We ran WC on VMoN [P4/nmm, #129] and found that its DOS within ~0.2 eV of E_F is 0.574 states/eV per atom.
We ran DFT (PBEsol) on LaIrGaN [P4/nmm] (on the lattice of LaPtGaN) and found that its DOS within ~0.2 eV of E_F is 0.398 states/eV per atom.
When TaCrC [P3m1, #156] is calculated with DFT (PBEsol), the DOS within ~0.2 eV of E_F is 0.433 states/eV per atom and the ⟨v_F⟩ is 3.951 10⁵ m/s.
We ran DFT (r2SCAN) on In3Sn [Pm-3m, #221] (remark: doubtful) and found that its DOS within ~0.2 eV of E_F is 0.418 states/eV per atom and its ⟨v_F⟩ is 11.49 10⁵ m/s.
When W4VC5 [P-6m2, #187] is calculated with rVV10, the DOS within ~0.2 eV of E_F is 0.329 states/eV per atom.
When MgYCu2Ga2 [P-3m1, #164] is calculated with DFT (r2SCAN), the DOS within ~0.2 eV of E_F is 0.450 states/eV per atom, the Drude plasma energy ħω_p averaged over directions is 5.649 eV, the ab-plane unscreened plasma frequency is 6.102 eV, the free-carrier plasma energy in the c direction is 4.611 eV, the direction-averaged ρλ is 11.11 10⁻¹⁶ Ω m² and the product of resistivity and electron mean free path in the ab plane is 9.770 10⁻¹⁶ Ω m².
When GeSiC [P3m1] (at 12 GPa) is calculated with rMGGAC, the DOS within ~0.2 eV of E_F is 0.164 states/eV per atom.
We ran rev-vdW-DF2 on LaNiAs [I41md, #109] (lattice parameters set to LaPtAs values) and found that its DOS within ~0.2 eV of E_F is 0.587 states/eV per atom.
We ran LAK on YLaAl2Si2 [P-3m1, #164] (lattice parameters set to CaLaAl2Si2 values) and found that its DOS within ~0.2 eV of E_F is 0.293 states/eV per atom.
We ran SOGGA11 on TiZr2Si2 [P4/mbm, #127] (lattice parameters set to TiTa2Si2 values) and found that its DOS within ~0.2 eV of E_F is 0.942 states/eV per atom.
We ran rMS-RPBEl on Co2LiSn [Fm-3m, #225] and found that its DOS within ~0.2 eV of E_F is 0.452 states/eV per atom and its ⟨v_F⟩ is 4.970 10⁵ m/s.
When Co4Ti3Ni [Im-3m] is calculated with optB88-vdW, the DOS within ~0.2 eV of E_F is 1.094 states/eV per atom, the spin polarisation near the Fermi level is -3.31 % and the maximum atom-resolved spin moment is 0.041 μB.
When ScSi2 [P6/mmm, #191] is calculated with r2SCAN-L, the DOS within ~0.2 eV of E_F is 0.630 states/eV per atom and the ⟨v_F⟩ is 6.067 10⁵ m/s.
When TiIn [Pmma] is calculated with vdW-DF-C09 (remark: doubtful: the average over energy may be far from the value at the Fermi level itself, and can even change the other way), the DOS within ~0.2 eV of E_F is 1.104 states/eV per atom.
We ran r2SCAN+SOC on Hg5Se3Te2 [C2/m, #12] and found that its DOS within ~0.2 eV of E_F is 0.389 states/eV per atom.
When Z phase (TaCrN) (biaxial ε_∥ = -1.5%, (001) plane) is calculated with r2SCAN+rVV10, the DOS within ~0.2 eV of E_F is 0.327 states/eV per atom, the E_strain is 13.47 meV atom⁻¹ and the average in-plane stress (tensile positive) is -13.44 GPa.
We ran hybrid DFT (HSE06) on YHf2N3 [I4/mmm] and found that its DOS within ~0.2 eV of E_F is 0.190 states/eV per atom, its Hill shear modulus is 177.4 GPa, its E_Hill is 427.6 GPa, its c11 is 457.6 GPa, its c12 is 163.3 GPa and its c13 is 98.84 GPa.
We ran HSE12s on LuIr [P63/mmc] (+2.4% uniaxial strain along [0001]) and found that its DOS within ~0.2 eV of E_F is 0.393 states/eV per atom, its ⟨v_F⟩ is 4.485 10⁵ m/s, its E_strain is 2.261 meV atom⁻¹ and its tension-positive uniaxial stress is 1.888 GPa.
When ScPd5Sb [P4/mmm, #123] is calculated with HSE12s+SOC, the DOS within ~0.2 eV of E_F is 0.152 states/eV per atom.
When BaSrPdZn [R3m] is calculated with DFT (r2SCAN), the DOS within ~0.2 eV of E_F is 0.661 states/eV per atom, the Drude plasma energy ħω_p averaged over directions is 2.842 eV, the ab-plane unscreened plasma frequency is 2.838 eV, the free-carrier plasma energy in the c direction is 2.849 eV, the direction-averaged ρλ is 31.84 10⁻¹⁶ Ω m² and the product of resistivity and electron mean free path in the ab plane is 31.94 10⁻¹⁶ Ω m².
We ran r2SCAN+SOC on ScCu4Cd [F-43m, #216] (biaxial ε_∥ = -2.4%, (110) plane) and found that its DOS within ~0.2 eV of E_F is 0.477 states/eV per atom, its E_strain is 12.76 meV atom⁻¹ and its average in-plane stress (tensile positive) is -6.194 GPa.
We ran TM on RuPt [Pm-3m] and found that its DOS within ~0.2 eV of E_F is 1.380 states/eV per atom and its ⟨v_F⟩ is 4.121 10⁵ m/s.
When Rh3PtGa2 [P2/m, #10] is calculated with r2SCAN+SOC, the DOS within ~0.2 eV of E_F is 0.653 states/eV per atom.
When B2 NiMn (+1.5% strain applied along the [001] axis) is calculated with DFT (PBEsol), the DOS within ~0.2 eV of E_F is 0.776 states/eV per atom, the ⟨v_F⟩ is 3.270 10⁵ m/s, the spin polarisation near the Fermi level is -63.37 %, the maximum atom-resolved spin moment is 3.425 μB, the E_strain is -0.120 meV atom⁻¹ and the tension-positive uniaxial stress is 0.251 GPa.